Computed values

When Se_Si in diamond cubic silicon (q = +1, S = 1/2, approximately T_d symmetry) is calculated with hybrid DFT (HSE06), the combined contribution of all selenium atoms to the net spin magnetisation is 0.03 electrons and the combined contribution of all silicon atoms to the net spin magnetisation is 0.97 electrons.